Calculated properties

| crystal | symmetry | system | method | remark | result |
|---|---|---|---|---|---|
| CuRh2O4 | I41/amd | Se substituting for O, 1 in 16 | SevenNet-l3i5 (machine-learned potential) | - | substitution energy 2.10 eV |
| Ir-Zn-Ga compound Ir2ZnGa | No. 225 | In on the Ga site, 1 out of 8 | TM | doubtful: it includes the strain energy of another functional's geometry | substitution energy 1.14 eV |
| Hf-Ti-Cr-Ir compound Hf3TiCr2Ir2 | No. 107 | - | DFT-PBEsol | - | volume 15.8 Å³ per atom |
| YZr2N3 (yttrium zirconium nitride) | No. 164 | - | PET-MAD-S 1.6 (machine-learned potential) | without LO-TO splitting | highest zone-center phonon frequency 495 cm⁻¹ |
| Ga3AlP3Sb | No. 156 | - | HSEsol | - | theoretical gap between filled and empty levels 0.046 eV |
| Hf3Zn3N (hafnium zinc nitride) | No. 227 | Ge on the Zn site (6-fold site), 1 out of 12 | DFT-PBEsol | - | substitution energy -0.23 eV |
| Hg2Zn3SeTe4 | No. 160 | - | r2SCAN+SOC | doubtful: it includes the strain energy of another functional's geometry | formation energy -0.44 eV per atom |
| Fr2SnI4 (francium tin iodide) | No. 139 | (1 0 0) slab, slab thickness = 15.3 Å | HISS | - | electron affinity 3.34 eV |
| Mn3Ge (manganese germanide) | No. 194 | Ag on the Ge site, 25% Ag-doped | PBEsol+DMFT | - | largest lasting moment of a d shell in the paramagnet 1.599 μB; largest instantaneous moment of a d shell 2.460 μB |
| BaTiV2O8 (barium titanium vanadium oxide) | No. 12 | As on the O site (site 1 of 3), 1 out of 32 | r2SCAN+rVV10 | - | net spin moment of the cell 0.999 μB; largest spin moment on one atom 0.185 μB |
| TiMo2Si6 (titanium molybdenum silicide) | No. 21 | - | DFT-PBEsol | - | volume 13.4 Å³ per atom |
| Mo4CoGaSe8 | F-43m | - | PBEsol+DMFT | - | largest lasting moment of a d shell in the paramagnet 1.528 μB; largest instantaneous moment of a d shell 1.838 μB |
| HfPtGe | P-62m | (10-10) surface, 5.8 Å film | DFT-r2SCAN | - | surface energy 2.16 J/m² |
| epsilon1-Cu3Ge(1 0 0) slab | - | slab thickness = 10.4 Å | r2SCAN+D3(BJ) | - | density of states within about 0.2 eV of the Fermi level 0.336 states/eV per atom |
| CmCl3 | No. 176 | - | HSE12 | - | net magnetic moment 1.75 μB per atom |
| ScAgGa | P-6m2 | neutral Ag-on-Ga antisite, 36-atom cell, from the pure elements | DFT-r2SCAN | - | formation energy 1.11 eV |
| Ba2UNiO6 (barium uranium nickel oxide) | No. 225 | - | DFT-r2SCAN | - | Poisson's ratio (Hill average) 0.299; longitudinal speed of sound in a polycrystal 5.161 km/s; transverse speed of sound in a polycrystal 2.764 km/s; elastic Debye temperature 377.3 K |
| WTi2VO8 (tungsten titanium vanadium oxide) | No. 65 | P on the O site (next to 2 Ti and 1 V), 1 out of 16 | DFT-r2SCAN | not the ground state | lattice constant a 6.785 Å; lattice constant b 6.569 Å; lattice constant c 6.058 Å; mean distance from the doped site to its 3 nearest neighbours 2.269 Å; change in volume per atom 5.533 % |
| MnPd2Ga | I4/mmm | (100) surface, 5.9 Å film | MACE-MPA-0 (machine-learned potential) | - | surface energy 1.28 J/m² |
| TaPt2Se4STe | No. 8 | - | vdW-DF3-opt1 | - | density of states within about 0.4 eV of the Fermi level 0.356 states/eV per atom |
| Pd4S | P-421c | - | HISS | - | theoretical band gap 0.00 eV |
| K2PbSn2Se4 (potassium lead tin selenide) | No. 12 | - | DFT-HSE06 | - | theoretical band gap 1.10 eV |
| HfCrAlC (hafnium chromium aluminum carbide) | No. 187 | neutral vacant Hf site, 32-atom supercell, referenced to the pure elements | PET-OMat-S (machine-learned potential) | - | formation energy 4.09 eV |
| Ga7P3As4 | No. 146 | Te on the As site (site 2 of 2), 1 out of 8 | vdW-DF2 | doubtful: it includes the strain energy of another functional's geometry | substitution energy 0.83 eV |